First-principles data

CaFeSi2O6 (space group C2/c) was studied in r2SCAN+U, where its gain of the lowest order found, collinear or not, over the try's own equals 0.0 meV per magnetic atom, its gain of a non-collinear order with the crystal held equals 0.0 meV per magnetic atom, its gain of a non-collinear order over the lowest collinear one equals 0.0 meV per magnetic atom, its gain of a non-coplanar order over the lowest flat or collinear one equals 0.0 meV per magnetic atom, its lead of the lowest order, collinear or not, over parallel spins equals 2 meV per magnetic atom and its magnetisation with spins free to turn equals 0.00 T.
Cd<sub>2</sub>TeSe (space group P-4m2, no. 115) was studied in HSEsol, where its calculated band gap equals 1.26 eV.
Within r2SCAN+rVV10, Sn<sub>5</sub>S<sub>6</sub> (1 0 0) (space group C2/m, no. 12) is found to have a surface energy of 0.17 J/m2.
orthorhombic Ba<sub>2</sub>In<sub>2</sub>O<sub>5</sub> was studied in the RPA on formation and cohesion (on r2SCAN's orbitals) (remark: from fcc In), where its formation energy by the RPA equals -2.35 eV per atom.
Ti<sub>2</sub>Ag (space group I4/mmm, no. 139) was studied in r²SCAN, where its volume equals 17.1 Å³/atom.
Within r²SCAN, Mn3Fe2 (space group R-3m) (remark: not an altermagnet) is found to have a spin polarisation of a current along its best direction of 0.00 %, a largest altermagnetic splitting of 0.00 eV and a mean altermagnetic splitting of 0.000 eV.
Within r2SCAN+rVV10, Fe3CoGa (space group Cm) is found to have an energy of formation of -0.12 eV/atom.
Within HSE06, Zn<sub>2</sub>Si<sub>2</sub>As<sub>3</sub>P (space group C2, no. 5) is found to have a calculated least direct gap of 1.78 eV and a calculated band gap with spin-orbit coupling of 1.73 eV.
NiIr<sub>2</sub>Se<sub>4</sub> (space group C2/m, no. 12) (spins: c) was studied in r2SCAN with spin-orbit coupling, where its band gap by r2SCAN with spin-orbit coupling equals 0.00 eV.
Within PBEsol, B1 ScS is found to have a shear modulus of 58 GPa and a Young's modulus of 149 GPa.
La<sub>2</sub>ZnSb<sub>4</sub> (space group P-4m2, no. 115) was studied in r2SCAN+rVV10, where its density equals 6.93 g/cm³, its energy above competing phases equals -44 meV/atom, its cohesive energy equals 3.99 eV/atom and its states at Fermi level equals 0.37 per eV per atom.
Within r2SCAN+rVV10, TiNiAs (space group Pnma, no. 62) is found to have a volume of 13.5 Å³/atom.
Within r2SCAN+DMFT at 600 K with a fixed double counting, C14 ScFe<sub>2</sub> is found to have a magnetic ions' share of the states at the poorer edge of the gap by DMFT, taken as 0 if there is no gap or a wide band sets it of 0.00 %.
Pb<sub>2</sub>O<sub>3</sub> (space group P2<sub>1</sub>/c, no. 14) was studied in r2SCAN+rVV10, where its density equals 10.01 g/cm³, its energy above competing phases equals -5 meV/atom and its cohesive energy equals 4.10 eV/atom. In experiments on Pb2O3 (P21/c), the density is 10.05 g/cm³ (298 K).
Within HSE06, Li<sub>3</sub>FeSi<sub>2</sub>O<sub>7</sub> (space group P6<sub>3</sub>, no. 173) is found to have a calculated least direct gap of 4.23 eV.
Within r²SCAN, SrAs<sub>2</sub>S<sub>4</sub> (space group P1, no. 1) is found to have a net moment of 0.00 μB/atom.
Within r2SCAN+rVV10, Sn<sub>4</sub>TeSe<sub>3</sub> (0 0 1) (space group Pm, no. 6) is found to have a surface energy of 0.26 J/m2.
The (0001) surface of Ag6MnF12 (space group R-3) was studied in r²SCAN, where its work function equals 6.40 eV.
GdNi<sub>3</sub>Al<sub>9</sub> (space group R32, no. 155) was studied in r²SCAN, where its density equals 4.61 g/cm³, its energy above competing phases equals -17 meV/atom, its cohesive energy equals 4.41 eV/atom and its states at Fermi level equals 0.18 per eV per atom.
CuTaNbS4 (space group P3m1) was studied in r²SCAN, where its net moment equals 0.00 μB/atom.
CdSnSb2 (space group I-42d) was studied in r2SCAN+rVV10, where its bulk modulus equals 45 GPa.
Within HSE06, AgInSiSe<sub>4</sub> (space group I-4, no. 82) is found to have a calculated band gap of 2.26 eV.
ZnTe (space group P6422) was studied in r2SCAN+rVV10, where its net moment equals 0.00 μB/atom.
Within r²SCAN, Zr2TiN2 (space group R-3m) is found to have an energy of formation of -1.52 eV/atom.